SrZrTeO6 (P312); derived from HSE06, and from the study of self-trapping (r2SCAN, with the carrier's self-interaction removed), with any spin-orbit correction; computed band gap (including any spin-orbit correction) minus the self-trapped electron level depth 2.65 eV
triclinic B4 Bi1 Lu1 O12 Sc2 (No. 1); derived from HSE06, and from the study of self-trapping (r2SCAN, with the carrier's self-interaction removed), with any spin-orbit correction; computed band gap (including any spin-orbit correction) minus the self-trapped electron level depth 1.94 eV